r2SCAN's harmonic phonons, and in part a learned potential's expansion of a structure that it relaxed and DFT didn't predicts that GaN has a band gap shift due to zero-point motion, with phonons from r2SCAN of -240 meV, an Eg(300 K) − Eg(static) with r2SCAN phonons of -305 meV and a dE_g/dT near 300 K (r2SCAN phonons) of -0.392 meV/K.